Simulation summary

Task: estimate the optB86b-vdW result for a bilayer of GaSe-type Ga2SSe (S-Ga-Ga-Se from the bottom) on GaS midway between AbbA BaaB and AbbA CbbC stacking (site letters run upward, cations lowercase and anions uppercase, layers constrained to equal in-plane lattice constants) (remark: not checked against measurements; sensitive to the choice of valence shells).
Answer: energy referenced to the AbbA BaaB stacking configuration 13.20 meV per unit cell and interlayer gap Δz between the interfacial atomic planes 3.231 Å

Q: What does r2SCAN+rVV10 give for an antiparallel bilayer of GaSe-type AlTe midway between AbbA BaaB and AbbA CbbC stacking (sites lettered from the bottom, anions in capitals) (remark: not checked against measurements)?
A: The energy referenced to the AbbA BaaB stacking configuration is 16.86 meV per unit cell and the interlayer gap Δz between the interfacial atomic planes is 3.753 Å.

Q: What does r2SCAN+rVV10 give for an antiparallel bilayer of GaSe-type AlSe midway between AbbA BaaB and AbbA CbbC stacking (sites lettered from the bottom, anions in capitals) (remark: not checked against measurements)?
A: The energy referenced to the AbbA BaaB stacking configuration is 13.07 meV per unit cell and the interlayer gap Δz between the interfacial atomic planes is 3.496 Å.

Task: estimate the HSE06-D3(BJ) on r2SCAN+rVV10 geometries result for an antiparallel bilayer of GaSe-type GaTe in AbbA AccA stacking (site order: bottom to top, uppercase = anion) (remark: not checked against measurements; sensitive to the layer spacing, which this method didn't relax).
Answer: energy referenced to the AbbA BaaB stacking configuration 143.36 meV per unit cell

Task: estimate the r2SCAN+rVV10 result for a bilayer of GaSe-type GaInS2 (S-In-Ga-S from the bottom) on GaSe-type GaInS2 (S-Ga-In-S from the bottom) with its upper layer shifted 7/12 of the cell's long diagonal from AbbA AccA stacking (sites lettered from the bottom, anions in capitals, AbbA BaaB is at 1/3) (remark: not checked against measurements).
Answer: energy referenced to the AbbA BaaB stacking configuration 12.85 meV per unit cell and interlayer gap Δz between the interfacial atomic planes 3.153 Å